DFT results

## Fr2KLaI6 (Fm-3m)
r²SCAN+SOC results
VB spin splitting: 0.00 meV
valence-band spin-splitting constant: 0.00 eV Å
conduction-band spin splitting: 0.00 meV
linear spin-splitting coefficient of the conduction band: 0.00 eV Å

## LaTa3O9 (P2_1/m, no. 11)
r²SCAN+SOC results
VB spin splitting: 0.00 meV
valence-band spin-splitting constant: 0.00 eV Å
conduction-band spin splitting: 0.00 meV
linear spin-splitting coefficient of the conduction band: 0.00 eV Å